{"compound": "dissociation of adsorbed Ti(CH3C(CH3)O) into adsorbed Ti and adsorbed CH3C(CH3)O on Si/Ti-terminated Ti5Si3(0001)", "method": "rev-vdW-DF2", "d(Ti–O) at the transition state for the bond being cleaved [Å]": 3.75, "magnitude of the TS imaginary frequency with the slab atoms held fixed [cm-1]": 117, "net Bader charge of the adsorbate at the transition state [e]": -0.17, "ZPE correction to Ea,fwd [eV]": 0.00}